Computed values

aqueous cleavage of the Si-H bond of Si(CH3)3-H (a cluster model of hydrogen-rich SiC or SiCO) by F⁻, 3 extra explicit H2O, [etchant] = 1 M, associative pathway by PBE0-D3(BJ)/SMD//B3LYP-D4 (remark: this method missed its lab check) → largest free energy barrier at 25 °C measured from the reactants or any preceding minimum 109.3 kJ mol⁻¹, log₁₀(k_TST/s⁻¹) per bond (25 °C, [etchant] = 1 M) -6.4
wet-etch step in which F⁻ breaks the Si-N bond of Si(NH2)2-NH in ring Si(NH2)2NH(SiH2NH)3, a cluster representing silicon nitride, in water, 3 added explicit waters, c(etchant) = 1 mol/L, associative path instead of the lowest path located by r2SCAN-D4/SMD//B3LYP-D4 (remark: this method missed its lab check; ωB97M-V's Si-N barriers are far below those from measured etch rates) → largest free energy barrier at 25 °C measured from the reactants or any preceding minimum 76.2 kJ mol⁻¹
the aqueous cleavage of the Y-O bond of Y(OH)F(H2O)-OY(OH)2(H2O) (a cluster model of Y2O3) by water, 3 further explicit waters, in pure water, hydrolysis by PBE0-D3(BJ)/SMD//B3LYP-D4 (remark: this method missed its lab check; the metal has fewer neighbors than in many solids, so may react far more easily than its film; the metal may hold too few waters; ωB97M-V's barriers on metals are below measured ones; forms with a further bridge, which can be much lower, were left out) → largest free energy barrier at 25 °C measured from the reactants or any preceding minimum 33.5 kJ mol⁻¹, log10(k_Eyring/s⁻¹) per bond at 25 °C in pure water 6.9